compound & case & theory & Ge–F distance of the newly created bond at the product geometry [angstrom] & Ge–H distance of the newly created bond at the product geometry [angstrom] \\
\hline
OH/H-terminated Ge(100)-(2×1) (one of each per dimer, all OH on one side of the row) & etch step (*Ge)2(*GeH)Ge(OH) + HF(g) + H2O(g) → (*Ge)(*GeH)GeF(OH) + *GeH + H2O(g) (HF breaking the Ge-Ge back bond, with H2O as the proton's relay), the Ge whose 2.44 Å bond is severed, initially bonded to O (1.80 Å) and Ge (2.44, 2.45, 2.52 Å), simulation cell of 1.28 nm² & r2SCAN+rVV10 & 1.78 & 1.53 \\